{"compound": "hydrogen-passivated Si(100)-2×1 surface with a single H on every dimer atom", "system": "Cl atom (in ClMoO2; bonded to Mo) of the adsorbed product of the step Si-H* + MoO2Cl2 → Si-MoO2Cl* + HCl, areal coverage of 0.85 per square nanometer", "method": "HSE06 ΔSCF on r2SCAN+rVV10 geometries", "remark": "its lab check passed, but had no case like this; the product may have lower forms; less sure, as electrons probably drifted into a level that the hole pulls down", "Cl 2p3/2 core-electron binding energy (CEBE) from the adsorbate-free substrate's vacuum level on a scale anchored to one measured line [eV]": 204.07}
{"compound": "amorphous Al2O3 with 7.2 OH groups/nm²", "system": "Cl atom (no bond to the surface; accepting 4 H bonds from O) of reacted SiMe2Cl2 (split into C2H6ClSi (on O) and Cl (with no bond to the surface)), areal coverage of 0.90 per square nanometer", "method": "r2SCAN ΔSCF on r2SCAN+rVV10 geometries", "remark": "its lab check passed, but had no case like this; one small patch, and a learned potential made the glass; the surface is metastable, as it has a lower form; other products may be lower", "Cl 2p3/2 core-electron binding energy (CEBE) from the adsorbate-free substrate's vacuum level on a scale anchored to one measured line [eV]": 203.04}
{"compound": "adsorbate-free Ir(111)", "system": "Cl atom (bonded to Mo) of intact adsorbed MoOCl4, areal coverage of 0.98 per square nanometer", "method": "PBEsol ΔSCF on r2SCAN+rVV10 geometries", "remark": "its lab check passed, but had no case like this; partly dissociated, with a bond stretched by over 18%; at best metastable, as a reacted form is lower; a charge-transfer final state, so the main line may lie higher", "EB(Cl 2p3/2) (EF = 0, calibrated to one experimental line) [eV]": 197.77}
{"compound": "adsorbate-free Mo(110)", "system": "Cl atom (in ClTi; bonded to Ti, and to Mo of the surface) of the adsorbed product of the step TiCl2* → TiCl* + Cl* (earlier: TiCl4 dissociates at its bond to Cl, then the fragment gives Cl to the face), areal coverage of 0.89 per square nanometer", "method": "r2SCAN ΔSCF on r2SCAN+rVV10 geometries", "remark": "its lab check passed, but had no case like this; the product may have lower forms", "EB(Cl 2p3/2) (EF = 0, calibrated to one experimental line) [eV]": 198.92}
{"compound": "clean RuAl(110) slab", "system": "Cl atom (bonded to Si, and to Ru of the surface; one of 2 alike) of intact adsorbed SiHCl3, areal coverage of 1.00 per square nanometer", "method": "PBEsol ΔSCF on r2SCAN+rVV10 geometries", "remark": "its lab check passed, but had no case like this; at best metastable, as a reacted form is lower", "EB(Cl 2p3/2) (EF = 0, calibrated to one experimental line) [eV]": 200.55}
{"compound": "adsorbate-free Rh(111)", "system": "Cl atom (bonded to Ta, and to 2 Rh of the surface; one of 2 alike) of intact adsorbed TaCl5, areal coverage of 1.01 per square nanometer", "method": "PBEsol ΔSCF on r2SCAN+rVV10 geometries", "remark": "its lab check passed, but had no case like this", "EB(Cl 2p3/2) (EF = 0, calibrated to one experimental line) [eV]": 198.80}
{"compound": "OH-terminated α-quartz SiO2(0001) with 9.7 OH nm⁻² as geminal silanols", "system": "Cl atom (bonded to Al; accepting an H bond from O) of intact adsorbed AlMe2Cl, areal coverage of 0.70 per square nanometer", "method": "r2SCAN ΔSCF on r2SCAN+rVV10 geometries", "remark": "its lab check passed, but had no case like this", "Cl 2p3/2 core-electron binding energy (CEBE) from the adsorbate-free substrate's vacuum level on a scale anchored to one measured line [eV]": 204.26}
{"compound": "adsorbate-free Ru(0001)", "system": "Cl atom (in Cl3Ti; bonded to Ti, and to Ru of the surface; one of 2 alike) of the adsorbed product of the step TiCl4 → TiCl3* + Cl*, areal coverage of 0.99 per square nanometer", "method": "RPBE ΔSCF on r2SCAN+rVV10 geometries", "remark": "its lab check passed, but had no case like this; the product may have lower forms", "EB(Cl 2p3/2) (EF = 0, calibrated to one experimental line) [eV]": 198.73}